Computed values

| formula | space group | theory | interband ε_2 averaged over 800–2500 nm |
|---|---|---|---|
| tetragonal OOsPPr | P4/nmm | r2SCAN | 3.1 |